DFT results

When the gas-phase dissociation APTES → CH3CH2OSi(CH2CH2CH2)(OCH2CH3)2 + NH2 (parent molecule: (3-aminopropyl)triethoxysilane) is calculated with PBE0-D3(BJ)//ωB97X-D3(BJ) (remark: not checked against measurements), the bond dissociation energy (BDE) at 0 K is 3.54 eV. We ran r2SCAN+rVV10 on the etch step (*O)2SiF2 + CHF3(g) → (*O)SiF3 + *OCHF2 (CHF3 breaking the Si-O back bond) on (0001)-oriented α-quartz (SiO2) with 9.7 × 10¹⁴ geminal surface hydroxyls per cm² (1.44 nm² supercell) and found that its change in outward dipole moment per cell from the initial surface to the adsorbed products is -0.21 e Å. When one N2 molecule in PSG with a cation fraction P/(P + Si) of 1/9 (model Si32P4O74) (single-cell bottleneck in a ring containing 8 silicon, 2 phosphorus and 10 oxygen atoms, center-to-nearest-atom distance 2.22 Å in the pristine glass, closest approach 2.73 Å between N and O) is calculated with r2SCAN+rVV10 (remark: not checked against measurements; the glass is a bond-switching model), the permeation activation energy EP (maximum along the most favorable pathway through the glass, measured from the free gas) is 0.76 eV, the diffusion barrier (highest point on the lowest-barrier path through the glass, relative to the lowest-energy site) is 0.98 eV and the zero-point vibrational energy correction to the permeation barrier height is 0.05 eV. When gaseous InMePh (name: methyl(phenyl)indium) is calculated with r2SCAN-D4//ωB97X-D3(BJ) (remark: not checked against measurements), the IE_v is 6.83 eV, the adiabatic IE is 5.82 eV, the EA (vertical) is 0.97 eV, the electron affinity (adiabatic) is 1.46 eV and the vertical photodetachment energy of the anion is 1.72 eV. We ran rev-vdW-DF2 on a single tungsten solute atom on a substitutional site 1.8 Å below the (100) surface of iridium (remark: this method missed its lab check on pure metals; the real surface reconstructs, unlike this one) and found that its formation energy of substitutional W on the Ir site (referenced to the elemental solids) is -1.44 eV and its impurity segregation energy, E(this site) − E(same site type 3.8 Å deep) is -0.49 eV. We ran r2SCAN ΔSCF on r2SCAN+rVV10 geometries on a surface O atom (bonded to H and Zr, and to Si of the adsorbate; 0.9 Å above the adsorbate-free surface's top heavy atom) beside reacted SiHCl3 (split into Cl2HSi (on O and Zr) and Cl (on Zr)) on hydroxyl-covered monoclinic ZrO2(-111) with a bridging OH density of 4.5 × 10¹⁴ cm⁻² (at a coverage of 0.75/nm²) (remark: its lab check passed, but had no case like this; other products may be lower) and found that its O 1s XPS peak position on a binding-energy scale zeroed at the adsorbate-free surface's vacuum level and calibrated with one measured line is 537.27 eV, its O 1s core-level shift with respect to the substrate line is 2.61 eV, its initial-state contribution to the O 1s core-level shift relative to the substrate peak is 1.21 eV and its O 1s XPS shift due to final-state effects, measured from the substrate's own peak is 1.40 eV. When a F_i center in Rh (space group Fm-3m, No. 225) is calculated with r2SCAN, the point-defect relaxation volume from a 216-site supercell calculation is 15.5 Å^3, the minimum interatomic distance between the defect atom and Rh is 1.99 Å and the net atomic charge of the F defect atom from Bader analysis is -0.65 e. When an isolated V⁰–Tl⁰ atom pair (most stable electronic state found) is calculated with scalar-relativistic r2SCAN, the ε_HOMO(R = 1.3 Å) is -4.13 eV, the ε_HOMO(R = 1.4 Å) is -3.84 eV, the ε_HOMO(R = 1.5 Å) is -3.61 eV, the ε_HOMO(R = 1.6 Å) is -3.48 eV, the ε_HOMO(R = 1.8 Å) is -3.82 eV and the ε_HOMO(R = 2 Å) is -3.60 eV. We ran PBEsol on r2SCAN+rVV10 geometries on perovskite-phase BaTiO3 (fully strained (001)-oriented film on SrRuO3, P4mm symmetry, pseudocubic axes a ≤ b) (remark: not checked against measurements) and found that its site-averaged aa component of the Ba Born effective charge tensor is 2.76 e, its site-averaged b-axis Born effective charge of barium is 2.76 e, its average c-axis Born charge of barium is 2.90 e, its site-averaged aa component of the Ti Born effective charge tensor is 6.96 e, its site-averaged b-axis Born effective charge of titanium is 6.96 e and its average c-axis Born charge of titanium is 5.02 e. When Zn(C2H5)F/Mo(110) is calculated with optB88-vdW//rev-vdW-DF2 (remark: the same calculation in rev-vdW-DF2 missed its lab check; some starts fell apart, so it may be short-lived), the ΔE_ads (negative for stable adsorption) is -1.84 eV and the formation energy w.r.t. Zn(s) + CH4(g) + HF(g) + H2(g) is -0.15 eV. We ran r2SCAN+rVV10 on rs-GaN with 66.7 cation% Sc (fully relaxed Sc32Ga16N48 supercell, one special quasi-random structure) (remark: this method missed its lab check) and found that its energy difference from the wurtzite phase, E − E_wurtzite is -43.1 meV per formula unit. We ran r2SCAN + defect scattering theory on a Co_Cu center in AlCu (space group C2/m, No. 12) (Wyckoff position 2a of Cu, monoclinic cell with β = 125°) (remark: not checked against measurements) and found that its orientationally averaged specific residual resistivity (dilute limit) is 5.12 μΩ cm per at.%, its a-axis residual resistivity per atomic percent in the dilute limit is 7.73 μΩ cm per at.%, its dilute-limit defect resistivity per at.% for current along b is 3.33 μΩ cm per at.% and its specific residual resistivity along the c axis (dilute limit) is 4.88 μΩ cm per at.%. We ran r2SCAN-D4//ωB97X-D3(BJ) on gaseous RhI4 (name: rhodium tetraiodide) (remark: not checked against measurements) and found that its IE_v is 8.29 eV. We ran PW6B95-D3(BJ)//ωB97X-D3(BJ) on the metathesis reaction MoI4 + BH3 → MoHI3 + BH2I in the gas phase (remark: not checked against measurements) and found that its ΔH_rxn at 298 K is 62.1 kJ mol⁻¹. We ran one-shot HSE06 on r2SCAN+rVV10 orbitals and geometries on an unsupported 8-cation-layer (011) slab cleaved from ferroelectric o-Hf0.5Zr0.5O2 (Pca21) ([001] polar axis, alternating Hf/Zr cation planes, OH⁻ adsorption on the positive face and H⁺ adsorption on the negative face, 3 of each per 75 Å² (1×2) cell) (remark: not checked against measurements; it may have no barrier to the lower form; sensitive to the arrangement of H; only metastable; the k-mesh can miss a band edge) and found that its IP of the P+ surface is 7.37 eV, its ionisation potential at the negatively polarised face is 7.29 eV, its electron affinity χ of the positively poled surface is 1.98 eV, its E_vac − E_CBM at the negative polar face is 1.90 eV and its computed energy band gap (counting any surface states) is 5.39 eV. We ran transition-state theory on RPBE on a single Mo adatom on Cu(100) with 0.25 ML Ti substituted into the top layer (remark: not checked against measurements; the adatom is metastable, as it's lower once it enters or rearranges the surface; the added element's arrangement is assumed; the prefactor is assumed, and may be tenfold off) and found that its hopping rate per path in the easiest direction at 25 °C is 400 s⁻¹, its hopping rate per path in the easiest direction at 100 °C is 56000 s⁻¹, its hopping rate per path in the easiest direction at 250 °C is 1.7e+07 s⁻¹ and its hopping rate per path in the easiest direction at 400 °C is 4.3e+08 s⁻¹. We ran r2SCAN+rVV10 on interstitial Si in wurtzite CdS (space group P63mc) and found that its r_min(Si–S), charge state q = +2 is 2.37 Å, its r_min(Si–S), charge state q = +1 is 2.22 Å and its r_min(Si–S), charge state q = 0 is 2.24 Å. When the reaction N-H* + AlMe3 → N-AlMe2* + CH4 (first ligand exchange) on AlN(10-10), with one NH2 on each top Al and one H on each top N (0.93 nm² cell) is calculated with r2SCAN+rVV10 (remark: this method missed its lab check on barriers; a higher saddle may lie on the way; other bonds change too), the transition-state energy relative to the adsorbed state is 1.10 eV, the transition-state energy relative to the separated reactants is -0.37 eV and the backward barrier from the adsorbed products is 0.84 eV. We ran PBEsol on r2SCAN geometries on an Ag_Al center in ScAl3 (space group Pm-3m, No. 221) (remark: not checked against measurements) and found that its solution energy of Ag relative to bulk Ag and bulk Al is 0.02 eV. We ran transition-state theory on HSE06-D3(BJ)//r2SCAN+rVV10 on the reaction O-[C4H12NSi]* + HfCp2Me2 → O-Hf(C5H5)2Me* + [C4H12NSi]Me (HfCp2Me2 = bis(cyclopentadienyl)dimethylhafnium) at a full inhibitor layer of bis(dimethylamino)dimethylsilane (bound by SiMe2(NMe2)2 + H* → SiC4H12N* + C2H7N; 1.7 per nm²) on amorphous HfO2 with 6.7×10¹⁴ OH/cm² (A = 1.19 nm², P = 10 Pa) (remark: not checked against measurements; a higher saddle may lie on the way; from a constrained structure, not a true saddle; one patch of a glass that a learned potential made; with estimated vibrations) and found that its log10 of net reaction events per site per second at 150 °C, disregarding competing reactions is -36.9, its log10 of net reaction events per site per second at 250 °C, disregarding competing reactions is -30.4 and its log10 of net reaction events per site per second at 350 °C, disregarding competing reactions is -25.9. When [Pd(C3H4N2)(OH)(H2O)2]⁺ in aqueous solution (square planar, singlet, ligand bound by 1 ring N, protonated at ring N; ligand, in any protonation state: pyrazole) is calculated with ωB97M-V/SMD//B3LYP-D4 with 12 explicit outer waters, the total IAO charge on the outer water molecules is 0.26 e. We ran RPBE//rev-vdW-DF2 on the CH3C(C)CH2* + O* → CH3C(C)CH* + OH* step on the (110) surface of W (remark: not checked against measurements) and found that its reaction energy at infinite separation of the adsorbed species is 0.71 eV. When the reaction MoCl5 → MoCl4* + Cl* at a full inhibitor layer of bis(dimethylamino)dimethylsilane (bound by SiMe2(NMe2)2 → SiC6H17N2* + ½ H2; 1.2 per nm²) on bare Pt(111) (1.67 nm² cell, gas at 10 Pa) is calculated with transition-state theory on optB88-vdW//r2SCAN+rVV10 (remark: not checked against measurements; its electronic state is in doubt; with estimated vibrations), the Arrhenius activation energy at 400 °C, relative to the adsorbed state is 0.17 eV, the lg(k/s⁻¹) for the reaction starting from the adsorbed state, 400 °C is 12.0, the log10 of the back-reaction rate constant in s⁻¹ at 400 °C is 11.4 and the log10 of the site-normalised forward rate (s⁻¹) at 400 °C, reverse step neglected is 4.1. We ran r2SCAN on an O atom (bonded to 3 In and 1 Zn; 3.30 Å from the defect) at interstitial H (charge -1; as a hydroxyl; nearest metals Zn at 2.3 Å, In at 2.5 Å, In at 2.6 Å, In at 2.7 Å and In at 2.9 Å) in amorphous phase of InGaZnO4 (270 K/ps quench) (remark: not checked against measurements; a learned potential made the glass; metals trap two of the electrons, and in HSE06 such forms are almost never as stable as charge +1; without the cell's charged background, about 0.2 eV higher per unit of positive charge; with the core hole its sign may differ) and found that its initial-state contribution to the O 1s binding energy shift from the average over O atoms in the defect-free film is 0.68 eV and its initial-state oxygen 1s core-electron binding energy minus that of the same atom without the defect is -0.17 eV. We ran harmonic transition-state theory on r2SCAN+rVV10//rev-vdW-DF2 on the reaction Ru(tmm)(CO)3* + O* → Ru(CH2C(CH)CH2)(CO)3* + OH* on Ru(0001) precovered with 5.0 O per nm² (1.59 nm² cell, tmm: trimethylenemethane) (remark: the same calculation in rev-vdW-DF2 missed its lab check on clean surfaces' barriers; may be too fast, as any rise to the separated fragments isn't counted) and found that its lg(kf/s⁻¹) at 200 °C, site-normalised, unit coverages is -2.8, its lg(kf/s⁻¹) at 300 °C, site-normalised, unit coverages is -0.1 and its lg(kf/s⁻¹) at 400 °C, site-normalised, unit coverages is 1.8. We ran RPBE//r2SCAN+rVV10 on the etch step (*Si)2(*SiH)Si(OH) + H2O(g) + H2O(g) → (*Si)(*SiH)Si(OH)2 + *SiH + H2O(g) (H2O breaking the Si-Si back bond, with a second H2O as the proton's relay) on Si(100)-(2×1):H with one H on each dimer atom (surface unit cell of 1.18 nm²) (remark: r2SCAN+rVV10 missed its lab check on barriers) and found that its ΔE‡ relative to the adsorbed state is 1.87 eV, its transition-state energy relative to the separated reactants is 1.72 eV and its backward barrier from the adsorbed product state is 1.46 eV. When a Ta atom (bonded to 5 Cl, and to Co and 3 Si of the surface) of intact adsorbed TaCl5 on uncovered (111) face of CoSi2 with a terminal silicon–cobalt–silicon trilayer (at a coverage of 0.91/nm²) is calculated with r2SCAN on r2SCAN+rVV10 geometries (remark: at best metastable, as a reacted form is lower), the ground-state q_Bader(Ta) is 2.17 e, the Ta Bader charge (core-hole state, incl. hole charge) is 1.65 e and the Bader electron gain ΔN of the adsorbate in response to core ionization (overestimates the transferred charge) is 1.24. When the gas-phase transition state leading from Si(CH3)3(OCH3) + SiH3OH to Si(CH3)3(OSiH3) + CH3OH (singlet path; second reactant: a molecular model of a lone silanol, in its smallest model; surface modeled: silica) is calculated with ωB97X-D3(BJ), the forming H–O bond length is 1.06 Å and the H–O Mayer bond order (forming bond) is 0.69. We ran ωB97X-D3(BJ) on gaseous HfEt(NMe2)2⁺ (singlet, rearranged, cation of: bis(dimethylamido)(ethyl)hafnium) and found that its ZPE correction is 6.225 eV. We ran r2SCAN + transition-state theory with r2SCAN vibrations on YSi (space group Cmcm, No. 63) (Y-rich by 0.2 at.%) (remark: this method missed its lab check on diffusion in compounds; a lower path may exist) and found that its Ea of Y net-transport diffusivity (not tracer) at 300 °C, ∥ c is 2.48 eV, its log10 D_Y (cm²/s) at 100 °C, ∥ c, net transport, not tracer is -36.9, its log10 D_Y (cm²/s) at 300 °C, ∥ c, net transport, not tracer is -25.2, its log10 D_Y (cm²/s) at 400 °C, ∥ c, net transport, not tracer is -21.9, its D0 of Y for net transport (not tracer), ∥ c is 0.0005 cm²/s and its activation volume for net-transport (non-tracer) diffusion of Y along the c axis is 0.32 atomic volumes. When an O atom (bonded to 3 In; 2.89 Å from the defect) at an O vacancy holding one H (charge +1; as H on metal; the missing O was bonded to 3 In and 1 Zn; nearest metals Zn at 1.9 Å, In at 2.2 Å, In at 2.3 Å, In at 2.7 Å and Zn at 3.6 Å) in non-crystalline In–Ga–Zn oxide with [In]:[Ga]:[Zn] = 1:1:2 is calculated with HSE06 on r2SCAN geometries (remark: such values missed their lab check; a learned potential made the glass; includes a lasting rearrangement of the glass), the C_Q(¹⁷O) is 2.08 MHz. When a fully strained (unrelaxed in-plane) epitaxial Cu layer on Au(110) is calculated with PBEsol (remark: the same calculation in r2SCAN+rVV10 missed its lab check on wetting; two layers have merged into one denser, buckled layer; a form with a torn or sheared substrate is lower), the ΔEf (ML 2) per atom vs. unstrained bulk metal is 0.48 eV.